| crystal | space group | system | method | result |
|---|---|---|---|---|
| Cs₂SnBr₂Cl₂ | I4/mmm, No. 139 | 119Sn Mössbauer spectrum | r2SCAN+rVV10 | Sn Mössbauer isomer shift with respect to CaSnO₃ or SnO₂ 4.21 mm/s; tin quadrupole splitting Δ 0.14 mm/s; principal component of the electric field gradient at the tin site -1.72 ×10²¹ V/m²; EFG asymmetry parameter η at the Sn site 0.00 |
| Y₂Au₂Sn | P4₂/mnm, No. 136 | 119Sn Mössbauer spectrum | r²SCAN | Sn Mössbauer isomer shift with respect to CaSnO₃ or SnO₂ 1.97 mm/s; tin quadrupole splitting Δ -0.30 mm/s; principal component of the electric field gradient at the tin site 3.56 ×10²¹ V/m²; EFG asymmetry parameter η at the Sn site 0.00 |
| La₃NiPt₂ZnSn₂ | Amm2, No. 38 | 119Sn Mössbauer spectrum | r²SCAN | Sn Mössbauer isomer shift with respect to CaSnO₃ or SnO₂ 1.85 mm/s; tin quadrupole splitting Δ -1.00 mm/s; principal component of the electric field gradient at the tin site 10.8 ×10²¹ V/m²; EFG asymmetry parameter η at the Sn site 0.89 |
| Ag₂HgSnBr₆ | R3, No. 146 | 119Sn Mössbauer spectrum | r2SCAN+rVV10 | Sn Mössbauer isomer shift with respect to CaSnO₃ or SnO₂ 4.15 mm/s; tin quadrupole splitting Δ -0.11 mm/s; principal component of the electric field gradient at the tin site 1.33 ×10²¹ V/m²; EFG asymmetry parameter η at the Sn site 0.00 |
| Ca₁₂Zn₆Sn | Im3̄, No. 204 | 119Sn Mössbauer spectrum | r²SCAN | Sn Mössbauer isomer shift with respect to CaSnO₃ or SnO₂ 1.80 mm/s; tin quadrupole splitting Δ 0.00 mm/s |
| Ni₂Rh₄Sn₂B | I4/mmm, No. 139 | 119Sn Mössbauer spectrum | r²SCAN | Sn Mössbauer isomer shift with respect to CaSnO₃ or SnO₂ 1.39 mm/s; tin quadrupole splitting Δ 0.30 mm/s; principal component of the electric field gradient at the tin site -3.68 ×10²¹ V/m²; EFG asymmetry parameter η at the Sn site 0.00 |
| Zr₄InSnC₂ | P6̄m2, No. 187 | 119Sn Mössbauer spectrum | r²SCAN | Sn Mössbauer isomer shift with respect to CaSnO₃ or SnO₂ 2.09 mm/s; tin quadrupole splitting Δ 2.68 mm/s; principal component of the electric field gradient at the tin site -32.3 ×10²¹ V/m²; EFG asymmetry parameter η at the Sn site 0.00 |
| Ca5Au2Sn | I4/mcm | 119Sn Mössbauer spectrum | r²SCAN | Sn Mössbauer isomer shift with respect to CaSnO₃ or SnO₂ 1.87 mm/s; tin quadrupole splitting Δ -0.16 mm/s; principal component of the electric field gradient at the tin site 1.88 ×10²¹ V/m²; EFG asymmetry parameter η at the Sn site 0.00 |
| La₆Sn₂C | Fm3̄m, No. 225 | 119Sn Mössbauer spectrum | r²SCAN | Sn Mössbauer isomer shift with respect to CaSnO₃ or SnO₂ 1.78 mm/s |
| MgAu₂Sn | Cmcm, No. 63 | 119Sn Mössbauer spectrum | r²SCAN | Sn Mössbauer isomer shift with respect to CaSnO₃ or SnO₂ 2.47 mm/s; tin quadrupole splitting Δ -0.65 mm/s; principal component of the electric field gradient at the tin site 7.23 ×10²¹ V/m²; EFG asymmetry parameter η at the Sn site 0.70 |
| Cs3Sn2(SO4)2Cl3 | C2/m | 119Sn Mössbauer spectrum | r²SCAN | Sn Mössbauer isomer shift with respect to CaSnO₃ or SnO₂ 3.54 mm/s; tin quadrupole splitting Δ 1.54 mm/s; principal component of the electric field gradient at the tin site -18.5 ×10²¹ V/m²; EFG asymmetry parameter η at the Sn site 0.17 |
| Mg₃CoRh₂Sn₃ | P6̄2m, No. 189 | 119Sn Mössbauer spectrum | r²SCAN | Sn Mössbauer isomer shift with respect to CaSnO₃ or SnO₂ 1.80 mm/s; tin quadrupole splitting Δ -1.06 mm/s; principal component of the electric field gradient at the tin site 11.9 ×10²¹ V/m²; EFG asymmetry parameter η at the Sn site 0.66 |
| Mn2Sn(PO4)3 | R-3c | 119Sn Mössbauer spectrum | r²SCAN | Sn Mössbauer isomer shift with respect to CaSnO₃ or SnO₂ 0.03 mm/s; tin quadrupole splitting Δ 0.72 mm/s; principal component of the electric field gradient at the tin site -7.75 ×10²¹ V/m²; EFG asymmetry parameter η at the Sn site 0.87 |
| SnTeI₆ | C2/m, No. 12 | 119Sn Mössbauer spectrum | r2SCAN+rVV10 | Sn Mössbauer isomer shift with respect to CaSnO₃ or SnO₂ 2.65 mm/s; tin quadrupole splitting Δ 1.30 mm/s; principal component of the electric field gradient at the tin site -15.6 ×10²¹ V/m²; EFG asymmetry parameter η at the Sn site 0.07 |
| Sr₂SnS₄ | Pnma, No. 62 | 119Sn Mössbauer spectrum | r2SCAN+rVV10 | Sn Mössbauer isomer shift with respect to CaSnO₃ or SnO₂ 1.23 mm/s; tin quadrupole splitting Δ 0.31 mm/s; principal component of the electric field gradient at the tin site -3.57 ×10²¹ V/m²; EFG asymmetry parameter η at the Sn site 0.47 |
| Cu₂AuSn | Ama2, No. 40 | 119Sn Mössbauer spectrum | r²SCAN | Sn Mössbauer isomer shift with respect to CaSnO₃ or SnO₂ 1.79 mm/s; tin quadrupole splitting Δ -0.53 mm/s; principal component of the electric field gradient at the tin site 6.33 ×10²¹ V/m²; EFG asymmetry parameter η at the Sn site 0.14 |
| ZnIn₂SnSb₄ | I4̄2m, No. 121 | 119Sn Mössbauer spectrum | r2SCAN+rVV10 | Sn Mössbauer isomer shift with respect to CaSnO₃ or SnO₂ 1.97 mm/s; tin quadrupole splitting Δ -0.08 mm/s; principal component of the electric field gradient at the tin site 0.94 ×10²¹ V/m²; EFG asymmetry parameter η at the Sn site 0.00 |
| Y₄SnTe₃ | I4/mmm, No. 139 | 119Sn Mössbauer spectrum | r2SCAN+rVV10 | Sn Mössbauer isomer shift with respect to CaSnO₃ or SnO₂ 1.82 mm/s; tin quadrupole splitting Δ 0.35 mm/s; principal component of the electric field gradient at the tin site -4.23 ×10²¹ V/m²; EFG asymmetry parameter η at the Sn site 0.00 |
| Pd₈SnTe₂ | Cm, No. 8 | 119Sn Mössbauer spectrum | r²SCAN | Sn Mössbauer isomer shift with respect to CaSnO₃ or SnO₂ 1.61 mm/s; tin quadrupole splitting Δ -0.80 mm/s; principal component of the electric field gradient at the tin site 8.60 ×10²¹ V/m²; EFG asymmetry parameter η at the Sn site 0.89 |
| Mg₁₄GaSn | P4/mmm, No. 123 | 119Sn Mössbauer spectrum | r²SCAN | Sn Mössbauer isomer shift with respect to CaSnO₃ or SnO₂ 2.10 mm/s; tin quadrupole splitting Δ -0.38 mm/s; principal component of the electric field gradient at the tin site 4.61 ×10²¹ V/m²; EFG asymmetry parameter η at the Sn site 0.00 |
| ScSnO₂F | P4mm, No. 99 | 119Sn Mössbauer spectrum | r²SCAN | Sn Mössbauer isomer shift with respect to CaSnO₃ or SnO₂ 3.39 mm/s; tin quadrupole splitting Δ 1.11 mm/s; principal component of the electric field gradient at the tin site -13.4 ×10²¹ V/m²; EFG asymmetry parameter η at the Sn site 0.00 |
| Ba₂SnGe₃ | Fmmm, No. 69 | 119Sn Mössbauer spectrum | r²SCAN | Sn Mössbauer isomer shift with respect to CaSnO₃ or SnO₂ 2.32 mm/s; tin quadrupole splitting Δ 1.57 mm/s; principal component of the electric field gradient at the tin site -18.3 ×10²¹ V/m²; EFG asymmetry parameter η at the Sn site 0.43 |
| YbPdSn | P-62m | 119Sn Mössbauer spectrum | r²SCAN | Sn Mössbauer isomer shift with respect to CaSnO₃ or SnO₂ 1.84 mm/s; tin quadrupole splitting Δ 0.88 mm/s; principal component of the electric field gradient at the tin site -10.6 ×10²¹ V/m²; EFG asymmetry parameter η at the Sn site 0.11 |
| NiMnSnSe₃ | P2₁/m, No. 11 | 119Sn Mössbauer spectrum | r2SCAN+rVV10 | Sn Mössbauer isomer shift with respect to CaSnO₃ or SnO₂ 2.95 mm/s; tin quadrupole splitting Δ 1.54 mm/s; principal component of the electric field gradient at the tin site -18.6 ×10²¹ V/m²; EFG asymmetry parameter η at the Sn site 0.02 |
| LaCuSnSe₃ | Cmcm, No. 63 | 119Sn Mössbauer spectrum | r2SCAN+rVV10 | Sn Mössbauer isomer shift with respect to CaSnO₃ or SnO₂ 3.92 mm/s; tin quadrupole splitting Δ 0.31 mm/s; principal component of the electric field gradient at the tin site -3.64 ×10²¹ V/m²; EFG asymmetry parameter η at the Sn site 0.27 |
| RbLiSnSe₂ | C2/m, No. 12 | 119Sn Mössbauer spectrum | r2SCAN+rVV10 | Sn Mössbauer isomer shift with respect to CaSnO₃ or SnO₂ 2.87 mm/s; tin quadrupole splitting Δ 1.05 mm/s; principal component of the electric field gradient at the tin site -12.4 ×10²¹ V/m²; EFG asymmetry parameter η at the Sn site 0.34 |
| ZrZn₂Sn | P4/mmm, No. 123 | 119Sn Mössbauer spectrum | r²SCAN | Sn Mössbauer isomer shift with respect to CaSnO₃ or SnO₂ 1.78 mm/s; tin quadrupole splitting Δ -1.59 mm/s; principal component of the electric field gradient at the tin site 19.1 ×10²¹ V/m²; EFG asymmetry parameter η at the Sn site 0.00 |
| LaYNi₄Sn₂ | P6̄m2, No. 187 | 119Sn Mössbauer spectrum | r²SCAN | Sn Mössbauer isomer shift with respect to CaSnO₃ or SnO₂ 1.49 mm/s; tin quadrupole splitting Δ -1.21 mm/s; principal component of the electric field gradient at the tin site 14.6 ×10²¹ V/m²; EFG asymmetry parameter η at the Sn site 0.00 |
| BaCa₂Zn₂Sn₂ | R3̄m, No. 166 | 119Sn Mössbauer spectrum | r²SCAN | Sn Mössbauer isomer shift with respect to CaSnO₃ or SnO₂ 1.92 mm/s; tin quadrupole splitting Δ 1.02 mm/s; principal component of the electric field gradient at the tin site -12.3 ×10²¹ V/m²; EFG asymmetry parameter η at the Sn site 0.00 |
| LaCo₄Sn₁₂ | Im3̄, No. 204 | 119Sn Mössbauer spectrum | r²SCAN | Sn Mössbauer isomer shift with respect to CaSnO₃ or SnO₂ 2.23 mm/s; tin quadrupole splitting Δ 1.79 mm/s; principal component of the electric field gradient at the tin site -20.6 ×10²¹ V/m² |
| FeSn2F6 | P-1 | 119Sn Mössbauer spectrum | r2SCAN+rVV10 | Sn Mössbauer isomer shift with respect to CaSnO₃ or SnO₂ 4.12 mm/s; tin quadrupole splitting Δ 1.10 mm/s; principal component of the electric field gradient at the tin site -13.3 ×10²¹ V/m²; EFG asymmetry parameter η at the Sn site 0.07 |
| Mg₃Ga₁₂Sn | P4/mmm, No. 123 | 119Sn Mössbauer spectrum | r²SCAN | Sn Mössbauer isomer shift with respect to CaSnO₃ or SnO₂ 2.69 mm/s; tin quadrupole splitting Δ -0.77 mm/s; principal component of the electric field gradient at the tin site 9.35 ×10²¹ V/m²; EFG asymmetry parameter η at the Sn site 0.00 |